crystal; symmetry; system; method; EA [eV]
CdHgTe2; Pnma; (001) surface, 18.0 Å film; WC; 4.0
orthorhombic BaCdO2; Pnma; (001) slab, film 6.0 angstroms in thickness; PBEsol; 3.6
CdInPSe; -; (11-20)-cut slab, thickness: approx. 8 Å, indexing: ordered cell, substitution: As for outermost P; r2SCAN; 3.9
chalcopyrite lithium aluminum telluride; -; (110) slab, film 15.7 angstroms in thickness; r2SCAN; 3.4
CsKC2; Pnma; (010) surface, 11.7 Å film; HLE17; 1.1
rhombohedral NaHgF3; R3c; (11-20) slab, film 8.8 angstroms in thickness; r2SCAN; 4.9
Pb4SnSeTe4; R-3m; (11-20) surface, 9.0 Å film; HSE06; 3.6
trigonal SrY2S3; P-3m1; (11-20) slab, film 4.0 angstroms in thickness; PBEsol; 1.8